sapphire (Al₂O₃), Zn–Zn complex (Zn_Al–Zn_Al), charge 0, spin 1, about Ci symmetry, nucleus: Al with 6 O at 1.84 to 2.00 Å, 1.85 Å from the atom with the most spin, mean of 2 alike / DD-PBE0 on HSE06 geometries (remark: HSE06, which gave the structure, may spread the hole too far) / quadrupole coupling eQVzz/h of ²⁷Al 2.13 MHz / net spin on the atom (in its Voronoi cell) -0.006 electrons
w-AlN, vacancy–Zr complex (Vac_N–Zr_Al), charge +1, spin 1/2, about Cs symmetry, nucleus: Al with 4 N at 1.88 to 1.96 Å, 4.75 Å from the atom with the most spin / PBEsol on HSE06 geometries / quadrupole coupling eQVzz/h of ²⁷Al 6.37 MHz / net spin on the atom (in its Voronoi cell) 0.006 electrons
C (Fd-3m), Al on C's site next to interstitial C, charge -2, spin 1/2, about Cs symmetry, nucleus: Al with 5 C at 1.80 to 2.04 Å, part of the defect, 2.4 Å from the atom with the most spin / HSE / quadrupole coupling eQVzz/h of ²⁷Al -8.17 MHz / field-gradient asymmetry η 0.46 / net spin on the atom (in its Voronoi cell) 0.002 electrons / net p spin on the atom (in its PAW sphere) 0.001 electrons
MgO (Fm3̄m, #225), vacancy–Al complex (Vac_Mg–Al_Mg), charge +1, spin 1, about C2v symmetry, nucleus: Al with 6 O at 1.91 to 2.05 Å, part of the defect, 3.58 Å from the atom with the most spin / PBEsol on HSE06 geometries / quadrupole coupling eQVzz/h of ²⁷Al -1.74 MHz / net spin on the atom (in its Voronoi cell) -0.001 electrons